When AgCu₅I₆ (space group No. 6) (under uniaxial strain of -0.75% in the [010] direction) is calculated with GFN1-xTB (tight binding), the theoretical E_gap is 2.62 eV.